Computed values

1. ordered W0.5Mo0.5SSe (space group P-3m1, #164), +1% uniaxial strain along [1-100], other dimensions held: r2SCAN+D3(BJ) nearest-neighbor distance averaged over all atoms 2.449 Å, min. Mo–1NN distance 2.410 Å, distance from molybdenum to the furthest atom in its first coordination sphere 2.527 Å